Computed values

## glassy CaMgSi2O6, reaction Ca-O + HF → Ca-F + H-O of one molecule with one Ca-O bond, at one 2.36 Å bond picked as typical, with the attacked Ca bonded to 6 O, and the leaving O to 1 Si, 1 Mg and 1 Ca at angles of 104° and 129° to the bond
transition-state theory on r2SCAN+rVV10 results
remark: not checked against measurements; a learned potential made the glass; other bonds change too; rough, as the saddle's unstable mode wasn't resolved; the attacked bond doesn't fully break; no tunnelling or back reaction
base-10 logarithm of the ZPE-inclusive rate prefactor in s⁻¹ at 25 °C: 11.8
base-10 logarithm of the ZPE-inclusive rate prefactor in s⁻¹ at 400 °C: 12.3
base-10 logarithm of the ZPE-inclusive rate prefactor in s⁻¹ at 900 °C: 12.5

## Si-rich hydrogenated amorphous silicon nitride (a-SiN:H, 13 at.% H, Si52N56H16 supercell), reaction Si-H + NH3 → Si-NH2 + H2 of one molecule with one Si-H bond, at one 1.49 Å bond picked as typical, with the attacked Si bonded to 1 H, 2 N and 1 Si, and the leaving H to 1 Si
transition-state theory on r2SCAN+rVV10 results
remark: not checked against measurements; the glass is a bond-switching model; a higher saddle may lie on the way; no tunnelling or back reaction
base-10 logarithm of the ZPE-inclusive rate prefactor in s⁻¹ at 25 °C: 14.6
log10 rate coefficient (s⁻¹, molecule already at the bond, 400 °C): 10.2
log10 of the rate in s⁻¹, normalized per bond, at the equilibrium gas loading for 1 bar and 400 °C: -6.3
base-10 logarithm of the ZPE-inclusive rate prefactor in s⁻¹ at 400 °C: 13.9
log10 rate coefficient (s⁻¹, molecule already at the bond, 900 °C): 11.6
log10 of the rate in s⁻¹, normalized per bond, at the equilibrium gas loading for 1 bar and 900 °C: -1.4

## OSG (SiCOH) with one methyl group per Si atom (modeled as Si22C22O33H66), reaction Si-CH3 + HBr → Si-Br + CH4 of one molecule with one Si-CH3 bond, at one 1.85 Å bond picked for a low transition state, with the attacked Si bonded to 2 O and 2 C, and the leaving C to 3 H and 1 Si at angles of 111°, 111° and 113° to the bond
transition-state theory on r2SCAN+rVV10 results
remark: not checked against measurements; the glass is a bond-switching model; no tunnelling or back reaction
base-10 logarithm of the ZPE-inclusive rate prefactor in s⁻¹ at 900 °C: 11.9

## porous OSG (SiCOH) with CH3/Si = 2/3 (Si27C18O45H54 cell), reaction Si-O + CH3OH → Si-OCH3 + H-O of one molecule with one Si-O bond, at one 1.61 Å bond picked for a low transition state, with the attacked Si bonded to 4 O, and the leaving O to 2 Si at an angle of 148° to the bond
transition-state theory on r2SCAN+rVV10 results
remark: not checked against measurements; the glass is a bond-switching model; no tunnelling or back reaction
base-10 logarithm of the ZPE-inclusive rate prefactor in s⁻¹ at 25 °C: 13.2
log10 rate coefficient (s⁻¹, molecule already at the bond, 400 °C): 4.0
log10 of the rate in s⁻¹, normalized per bond, at the equilibrium gas loading for 1 bar and 400 °C: -1.3
base-10 logarithm of the ZPE-inclusive rate prefactor in s⁻¹ at 400 °C: 12.2
log10 rate coefficient (s⁻¹, molecule already at the bond, 900 °C): 7.2
log10 of the rate in s⁻¹, normalized per bond, at the equilibrium gas loading for 1 bar and 900 °C: 1.2

## amorphous GeSe, reaction Ge-Se + HCl → Ge-Cl + H-Se of one molecule with one Ge-Se bond, at one 2.4 Å bond picked as typical, with the attacked Ge bonded to 2 Se and 2 Ge, and the leaving Se to 2 Ge at an angle of 96° to the bond
transition-state theory on r2SCAN+rVV10 results
remark: not checked against measurements; a learned potential made the glass; other bonds change too; the highest of 2 saddles; rough, as the saddle's unstable mode wasn't resolved; the attacked bond doesn't fully break; no tunnelling or back reaction
base-10 logarithm of the ZPE-inclusive rate prefactor in s⁻¹ at 900 °C: 12.9

## glassy As2Se3, reaction As-As + H2 → As-H + H-As of one molecule with one As-As bond, at one 2.51 Å bond picked for a low transition state and as typical, with the attacked As bonded to 1 Se and 2 As, and the leaving As to 2 Se and 1 As at angles of 89° and 107° to the bond
transition-state theory on r2SCAN+rVV10 results
remark: not checked against measurements; a learned potential made the glass; other bonds change too; no tunnelling or back reaction
base-10 logarithm of the ZPE-inclusive rate prefactor in s⁻¹ at 25 °C: 12.7
log10 rate coefficient (s⁻¹, molecule already at the bond, 400 °C): -2.0
log10 of the rate in s⁻¹, normalized per bond, at the equilibrium gas loading for 1 bar and 400 °C: -7.8
base-10 logarithm of the ZPE-inclusive rate prefactor in s⁻¹ at 400 °C: 12.0
log10 rate coefficient (s⁻¹, molecule already at the bond, 900 °C): 3.7
log10 of the rate in s⁻¹, normalized per bond, at the equilibrium gas loading for 1 bar and 900 °C: -1.5

## glassy Zr2Al2O7, reaction Al-O + H2 → Al-H + H-O of one molecule with one Al-O bond, at one 1.86 Å bond picked for a low transition state, with the attacked Al bonded to 5 O, and the leaving O to 2 Al and 2 Zr at angles of 90°, 132° and 140° to the bond
transition-state theory on r2SCAN+rVV10 results
remark: not checked against measurements; a learned potential made the glass; rough, as the saddle's unstable mode wasn't resolved; no tunnelling or back reaction
base-10 logarithm of the ZPE-inclusive rate prefactor in s⁻¹ at 25 °C: 13.3
base-10 logarithm of the ZPE-inclusive rate prefactor in s⁻¹ at 400 °C: 13.1
base-10 logarithm of the ZPE-inclusive rate prefactor in s⁻¹ at 900 °C: 13.0

## B/P co-doped amorphous silica (3 B and 2 P per 14 Si, Si28B6P4O75 supercell), reaction B-O + H2S → B-SH + H-O of one molecule with one B-O bond, at one 1.35 Å bond picked as typical, with the attacked B bonded to 3 O, and the leaving O to 1 B and 1 Si at an angle of 142° to the bond
transition-state theory on r2SCAN+rVV10 results
remark: not checked against measurements; the glass is a bond-switching model; no tunnelling or back reaction
base-10 logarithm of the ZPE-inclusive rate prefactor in s⁻¹ at 900 °C: 12.3